Calculations on Ca_i in amorphous LaAlO3 (total charge +2, sample mean over the set of cells) with PBEsol on r2SCAN geometries (remark: not checked against measurements; a learned potential made the glass) yield an energy barrier to migrate 10 Å from the most stable site of 2.77 eV.
Calculations on Li_i in amorphous HfO2 (total charge +1, sample mean over the set of cells) with DFT-r2SCAN (remark: not checked against measurements; a learned potential made the glass; a lower path may be missing) yield an energy barrier to migrate 10 Å from the most stable site of 1.97 eV.